First-principles data

Calculations on a C atom (bonded to 1 C at 1.47 Å and 3 Si at 1.70 to 1.97 Å; bonded to the added C; 5.5 Å into the 4H-SiC from the interface at the Si face (0001) of 4H-SiC) at interstitial C (charge -2; 6.6 Å into the 4H-SiC from the interface at the Si face (0001) of 4H-SiC) in a stack of SiO2 on the polar faces of 4H-SiC with HSE06 ΔSCF (remark: atoms' shifts narrowly missed their lab check; one small model of the interface) yield a C 1s chemical shift relative to the same atom in the absence of the defect of -2.67 eV. With PBEsol ΔSCF on r2SCAN+rVV10 geometries, we obtain for a C atom (bonded to H and 2 C; one of 3 alike) of intact adsorbed pyridine on Ru(0001), with a quarter layer of O in hcp hollows (2×2) (coverage 0.99 per nm²) (remark: not checked against measurements) a core-level C 1s binding-energy shift (relative to C bonded to H and 2 C in gaseous pyridine, a mean over 3 such atoms, after adding the adsorbate-free surface's work function) of -0.88 eV. Calculations on a C atom (in a molecule with no bond to the surface; bonded to H and 2 C; one of 2 alike) of intact adsorbed thiophene on amorphous HfO2 surface with OH at an areal density of 6.7 nm⁻² (coverage 0.84 per nm²) with HSE06 ΔSCF on r2SCAN+rVV10 geometries (remark: not checked against measurements; one small patch, and a learned potential made the glass) yield a core-level C 1s binding-energy shift (relative to C bonded to H and 2 C in gaseous thiophene) of -0.97 eV. With HSE06 ΔSCF on r2SCAN geometries, we obtain for a substitutional gallium impurity at the silicon site paired with a carbon-site vacancy in 4H-SiC (space group No. 186) (4H polytype, charge +1, on the C site with 4 Si at 1.89 Å and the Si site with 4 C at 1.89 to 1.90 Å, atom: C with 3 Si at 1.85 to 1.88 Å and 1 Ga at 1.97 Å, 2.0 Å from the defect) (remark: such values missed their lab check) a C 1s core-level shift relative to the same site in the perfect crystal of -0.02 eV and a C 1s core-level shift with respect to the site-averaged pristine bulk value of 0.01 eV. With PBEsol ΔSCF on r2SCAN+rVV10 geometries, we obtain for a C atom (bonded to H, N and 2 C; one of 2 alike) of intact adsorbed SiH3(NiPr2) on pristine monoclinic ZrO2(-111) (coverage 0.75 per nm²) (remark: not checked against measurements) a core-level C 1s binding-energy shift (relative to C bonded to H, N and 2 C in gaseous SiH3(NiPr2)) of -1.11 eV. With HSE06 ΔSCF on r2SCAN+rVV10 geometries, we obtain for a C atom (bonded to H, N and C; one of 2 alike) of intact adsorbed pyridine on bare zinc-blende ZnS(110) (coverage 0.82 per nm²) (remark: not checked against measurements; less sure, as electrons probably drifted into a level that the hole pulls down) a CLS of C 1s relative to C bonded to H, N and C in gaseous pyridine (C5H5N) of 0.24 eV. With PBEsol ΔSCF on r2SCAN+rVV10 geometries, we obtain for a C atom (in C2H3O2; bonded to 3 H and C) of reacted acetic acid (split into C2H3O2 (on Al) and H (on O)) on clean (1-102)-oriented α-Al2O3 surface (coverage 0.82 per nm²) (remark: not checked against measurements; other products may be lower) a C 1s core-level shift (CLS) from the line of C with bonds to 3 H and to C in gas-phase AcOH of -0.76 eV. Calculations on a C atom (in C4H11O3P; bonded to 2 H and 2 C; C-C 1.52 to 1.53 Å) of reacted BuPO3H2 (bonded to the surface, from which Cl came loose) on Si(100)-(2×1):Cl with Cl–Si–Si–Cl dimers (coverage 0.42 per nm²) with PBEsol ΔSCF on r2SCAN+rVV10 geometries (remark: not checked against measurements; other products may be lower) yield a core-level C 1s binding-energy shift (relative to C bonded to 2 H and 2 C in gaseous BuPO3H2, 1.52 and 1.52 Å from its heavy neighbours) of -0.43 eV. Calculations on a C atom (in C7H9Ru; bonded to H, 2 C and Ru; one of 4 alike) of the adsorbed product of the step Ru(EtCp)2 → Ru(EtCp)* + EtCp* on pristine iridium (111) substrate (coverage 0.98 per nm²) with PBEsol ΔSCF on r2SCAN+rVV10 geometries (remark: not checked against measurements; the product may have lower forms) yield a core-level C 1s binding-energy shift (relative to C bonded to H, 2 C and Ru in gaseous Ru(EtCp)2, the lower in binding energy of 2 such, after adding the adsorbate-free surface's work function) of 0.21 eV. Calculations on a C atom (in CH3Ga; bonded to 3 H and Ga) of the adsorbed product of the step O-H* + O-GaMe2* → (O)2GaMe* + CH4 (earlier: GaMe3 binds at O-H and loses Me as CH4) on hydroxylated rutile SnO2(110) (OH_t 4.7 nm⁻², OH_br 4.7 nm⁻²) (coverage 0.78 per nm²) with HSE06 ΔSCF on r2SCAN+rVV10 geometries (remark: not checked against measurements; the product may have lower forms) yield an E_B(C 1s) − E_B(C 1s, C bonded to 3 H and Ga in gas-phase GaMe3) of -0.48 eV. Calculations on a C atom (bonded to 3 H and N) of gaseous methyl isocyanide (CNMe) (isolated molecule) with all-electron r2SCAN ΔSCF on r2SCAN+rVV10 geometries yield a C 1s BE shift from C with 4 bonded H neighbors in CH4 vapor of 2.54 eV. With r2SCAN ΔSCF on r2SCAN+rVV10 geometries, we obtain for a C atom (in CH3; bonded to 3 H, and to 3 W of the surface) of the adsorbed product of the step SiMe3* → SiMe2* + Me* (earlier: SiMe3(NMe2) dissociates at its bond to NMe2) on pristine tungsten (110) substrate (coverage 0.88 per nm²) (remark: not checked against measurements; the product may have lower forms) a core-level C 1s binding-energy shift (relative to C bonded to 3 H and Si in gaseous SiMe3(NMe2), after adding the adsorbate-free surface's work function) of -0.22 eV. With PBEsol ΔSCF on r2SCAN+rVV10 geometries, we obtain for a C atom (in C2H7InNO; bonded to 3 H and N; one of 2 alike) of the adsorbed product of the step O-In(NMe2)2* + H2O → O-In(NMe2)(OH)* + HNMe2 (earlier: In(NMe2)3 monomer binds at O-H and loses NMe2 as HNMe2) on hydroxylated wurtzite ZnO(0001), with 5.6 bridging OH per nm² (coverage 0.92 per nm²) (remark: not checked against measurements; the slab has an unscreened polarization field; the product may have lower forms) a core-level C 1s binding-energy shift (relative to C bonded to 3 H and N in gaseous In(NMe2)3) of -2.17 eV. Calculations on a C atom (in C5H14OSbSiTe; bonded to 3 H and C) of the adsorbed product of the step O-Sb(OEt)2* + Te(SiMe3)2 → O-Sb(OEt)(Te(SiMe3))* + SiMe3(OEt) (earlier: Sb(OEt)3 binds at O-H and loses OEt as EtOH) on OH-terminated α-cristobalite SiO2(101) bearing 4.9 single Si–OH groups per square nanometer (coverage 0.61 per nm²) with PBEsol ΔSCF on r2SCAN+rVV10 geometries (remark: not checked against measurements; the product may have lower forms; less sure, as electrons probably drifted into a level that the hole pulls down) yield a core-level C 1s binding-energy shift (relative to C bonded to 3 H and C in gaseous Sb(OEt)3) of -0.19 eV. Calculations on a C atom (bonded to 2 H, O and C) of intact adsorbed EtOH on bare Si0.5Ge0.5(100), with buckled dimers (p(2×2)) (coverage 0.82 per nm²) with r2SCAN ΔSCF on r2SCAN+rVV10 geometries (remark: not checked against measurements; one random arrangement of the alloy; less sure, as electrons probably drifted into a level that the hole pulls down) yield a ΔE_B C 1s (ref. C bonded to 2 H, O and C in gaseous EtOH) of -0.20 eV and a final-state (screening) part of the C 1s shift (relative to C bonded to 2 H, O and C in gaseous EtOH) of -2.23 eV. With HSE06 ΔSCF on r2SCAN+rVV10 geometries, we obtain for a C atom (in a molecule with no bond to the surface; bonded to O and Co; one of 2 alike) of intact adsorbed CoCp(CO)2 on amorphous InGaZnO4 surface with OH at an areal density of 6.9 nm⁻² (coverage 0.86 per nm²) (remark: not checked against measurements; one small patch, and a learned potential made the glass; the surface is metastable, as it has a lower form; less sure, as electrons probably drifted into a level that the hole pulls down) a core-level C 1s binding-energy shift (relative to C bonded to O and Co in gaseous CoCp(CO)2) of -0.32 eV. Calculations on a C atom (bonded to 3 H and C; one of 3 alike) of intact adsorbed tBuCOOH on pristine molybdenum (110) substrate (coverage 0.89 per nm²) with RPBE ΔSCF on r2SCAN+rVV10 geometries (remark: not checked against measurements) yield a core-level C 1s binding-energy shift (relative to C bonded to 3 H and C in gaseous tBuCOOH, a mean over 3 such atoms, after adding the adsorbate-free surface's work function) of -1.54 eV. With PBEsol ΔSCF on r2SCAN+rVV10 geometries, we obtain for a C atom (in C3H9Si; bonded to 3 H and Si; one of 3 alike) of reacted SiMe3(NHSiMe3) (split into C3H9Si (on Si) and C3H10NSi (on Si)) on bare NiSi(010), in the setting Pnma, whose b is the shortest axis (coverage 0.44 per nm²) (remark: not checked against measurements; the thin slab distorts; the surface is metastable, as it has a lower form; other products may be lower) a core-level C 1s binding-energy shift (relative to C bonded to 3 H and Si in gaseous SiMe3(NHSiMe3), after adding the adsorbate-free surface's work function) of -0.95 eV. With r2SCAN ΔSCF on r2SCAN+rVV10 geometries, we obtain for a C atom (in C4H12NSi; bonded to 2 H, N and C; one of 2 alike) of the adsorbed product of the step SiH2(NEt2)2 → SiH2(NEt2)* + NEt2* on clean Ge(100)-p(2×2) with buckled dimers (coverage 0.78 per nm²) (remark: not checked against measurements; the product may have lower forms) a ΔBE C 1s vs. C bonded to 2 H, N and C in SiH2(NEt2)2(g) of -0.86 eV, an initial-state part of the C 1s shift (relative to C bonded to 2 H, N and C in gaseous SiH2(NEt2)2) of 0.58 eV and a final-state (screening) part of the C 1s shift (relative to C bonded to 2 H, N and C in gaseous SiH2(NEt2)2) of -1.44 eV. With CCSD(T) with a fixed core hole on r2SCAN+rVV10 geometries, we obtain for a C atom (bonded to 4 C) of gaseous neopentane (isolated molecule) a C 1s BE shift from C with 4 bonded H neighbors in CH4 vapor of -0.27 eV. With RPBE ΔSCF on r2SCAN+rVV10 geometries, we obtain for a C atom (in C7H10Pt; bonded to H and 2 C, and to 2 Co of the surface) of reacted Pt(MeCp)Me3 (split into C7H10Pt (on Co) and 2 × CH3 (on Co)) on bare Co(0001) (coverage 1.19 per nm²) (remark: not checked against measurements; other products may be lower) a core-level C 1s binding-energy shift (relative to C bonded to H, 2 C and Pt in gaseous Pt(MeCp)Me3, a mean over 2 such atoms, after adding the adsorbate-free surface's work function) of -1.10 eV. Calculations on a C atom (in C2H6N; bonded to 3 H and N; one of 2 alike) of reacted Ta(NMe2)5 (split into C8H24N4Ta (on Al and N) and C2H6N (on Al)) on bare AlN(10-10) surface (coverage 0.59 per nm²) with HSE06 ΔSCF on r2SCAN+rVV10 geometries (remark: not checked against measurements; other products may be lower) yield a core-level C 1s binding-energy shift relative to C bonded to 3 H and N in gaseous Ta(NMe2)5 of -0.59 eV. Calculations on a C atom (in C5H5; bonded to H and 2 C; one of 4 alike) of the adsorbed product of the step RuCp2 → Ru(C5H5)* + C5H5* on pristine aluminum (111) substrate (coverage 0.91 per nm²) with PBEsol ΔSCF on r2SCAN+rVV10 geometries (remark: not checked against measurements; the product may have lower forms) yield a work-function-corrected C 1s BE shift (adsorbate-free surface Φ added) relative to C bonded to H, 2 C and Ru in gas-phase Ru(C5H5)2 of -1.87 eV. With HSE06 ΔSCF on r2SCAN+rVV10 geometries, we obtain for a C atom (bonded to 2 H, C and Al; one of 2 alike) of intact adsorbed AlEt3 on pristine β-Si3N4(0001) (coverage 0.67 per nm²) (remark: not checked against measurements; the surface is metastable, as it has a lower form; at best metastable, as a reacted form is lower) a ΔBE(C 1s) vs. C bonded to 2 H, C and Al in AlEt3(g) of 0.13 eV. Calculations on a C atom (bonded to 3 H and N; one of 6 alike) of intact adsorbed As(NMe2)3 on pristine copper (111) substrate (coverage 1.14 per nm²) with RPBE ΔSCF on r2SCAN+rVV10 geometries (remark: not checked against measurements; the hole is probably overscreened in this small cell) yield a core-level C 1s binding-energy shift (relative to C bonded to 3 H and N in gaseous As(NMe2)3, after adding the adsorbate-free surface's work function) of -0.48 eV. With r2SCAN ΔSCF on r2SCAN+rVV10 geometries, we obtain for a C atom (in C2H6N; bonded to 3 H and N; one of 2 alike) of the adsorbed product of the step Hf(NMe2)4 → Hf(NMe2)3* + NMe2* on bare InAs(110) surface (coverage 0.64 per nm²) (remark: not checked against measurements; the product may have lower forms) a C 1s core-level shift (CLS) vs. C bonded to 3 H and N in gas-phase TDMAH, averaged over 8 such atoms of -1.52 eV, an initial state contribution to the C 1s XPS shift relative to C bonded to 3 H and N in Hf(NMe2)4 vapour, mean of 8 such atoms of 0.13 eV and a C 1s core-level shift, final-state (screening) term, referenced to the average over 8 C bound to 3 H and N in gaseous TDMAH of -1.65 eV. Calculations on a C atom (in C5H5Ru; bonded to H, 2 C and Ru; one of 5 alike) of reacted RuCp2 (split into C5H5Ru (on Rh) and C5H5 (on Rh)) on pristine rhodium (111) substrate (coverage 1.01 per nm²) with PBEsol ΔSCF on r2SCAN+rVV10 geometries (remark: not checked against measurements; other products may be lower) yield a work-function-corrected C 1s BE shift (adsorbate-free surface Φ added) relative to C bonded to H, 2 C and Ru in gas-phase Ru(C5H5)2 of -0.37 eV. Calculations on a C atom (in C2H6Al; bonded to 3 H and Al; C-Al 1.95 Å) of the adsorbed product of the step O-H* + AlMe3 → O-AlMe2* + CH4 on hydroxylated anatase TiO2(001), with 4.7 terminal OH per nm² (coverage 0.78 per nm²) with PBEsol ΔSCF on r2SCAN+rVV10 geometries (remark: not checked against measurements; the real surface's full reconstruction is left out; the product may have lower forms) yield a C 1s XPS chemical shift vs. gas-phase Al(CH3)3 (its C bonded to 3 H and Al) of -1.45 eV. With r2SCAN ΔSCF on r2SCAN+rVV10 geometries, we obtain for a C atom (in C8H21N2Si; bonded to 3 C and N; C-C 1.52 to 1.53 Å, C-N 1.52 Å) of reacted SiH2(NHtBu)2 (split into C8H21N2Si (on Co and Si) and H (on Co and Si)) on Si-terminated bare CoSi2(111) surface (outermost trilayer Si-Co-Si) (coverage 0.91 per nm²) (remark: not checked against measurements; other products may be lower) a core-level C 1s binding-energy shift (relative to C bonded to N and 3 C in gaseous SiH2(NHtBu)2, after adding the adsorbate-free surface's work function) of -0.01 eV. With HSE06 ΔSCF on r2SCAN+rVV10 geometries, we obtain for a C atom (in C5H7O2; bonded to O and 2 C; one of 2 alike) of reacted acetylacetone (enol) (split into C5H7O2 (on Y) and H (on O)) on bare bixbyite Y2O3(111) (coverage 0.52 per nm²) (remark: not checked against measurements; other products may be lower; less sure, as electrons probably drifted into a level that the hole pulls down) a ΔBE of C 1s with respect to C bonded to O and 2 C in isolated acetylacetone (C-O 1.25 Å, C-C 1.43 to 1.50 Å) of -0.80 eV. Calculations on a C atom (in C6H18HfN3; bonded to 3 H and N; one of 6 alike) of the adsorbed product of the step O-H* + Hf(NMe2)4 → O-Hf(NMe2)3* + HNMe2 on (111) surface of TiN with a full oxygen overlayer where the next nitrogen layer would lie and hydrogen on every third oxygen atom (coverage 1.08 per nm²) with RPBE ΔSCF on r2SCAN+rVV10 geometries (remark: not checked against measurements; an idealized termination; the product may have lower forms; the hole is probably overscreened in this small cell) yield a core-level C 1s binding-energy shift (relative to C bonded to 3 H and N in gaseous Hf(NMe2)4, a mean over 8 such atoms, after adding the adsorbate-free surface's work function) of -1.23 eV. Calculations on C on O's site next to Sr on Hf's site in HfZrO4 (space group Pc) (polar orthorhombic phase, Hf and Zr in alternate (001) planes, charge 0, on the O site with 2 Zr at 2.04 to 2.16 Å and 1 Hf at 2.13 Å, atom: C with 2 O at 1.50 to 1.51 Å and 2 Zr at 2.12 to 2.25 Å, part of the defect) with r2SCAN ΔSCF (remark: such values missed their lab check) yield a C 1s binding energy minus that of carbon substituting for oxygen in charge state -2 of 5.08 eV, an initial-state component of the C 1s XPS chemical shift, referenced to carbon substituting for oxygen in the -2 charge state of 4.46 eV and a C 1s XPS shift due to final-state effects (referenced to carbon substituting for oxygen in the -2 charge state) of 0.62 eV.